{"compound": "RhRuSc₄", "space_group": "I422", "system": "pressurized to 4 GPa", "method": "PET-OMat-S (machine-learned potential)", "bulk modulus [GPa]": 104}
{"compound": "CdSnAsP", "space_group": "Ama2", "system": "C2 order with 58% unlike pairs", "method": "PET-OMat-S (machine-learned potential)", "bulk modulus [GPa]": 49}
{"compound": "ordered Si₀.₅Ge₀.₂Sn₀.₃", "space_group": "Imm2", "method": "PET-MAD-S 1.6 (machine-learned potential)", "bulk modulus [GPa]": 66}
{"compound": "Pd₂Mg₂TeSeO₁₂", "space_group": "C2", "method": "MACE-MPA-0 (machine-learned potential)", "bulk modulus [GPa]": 110}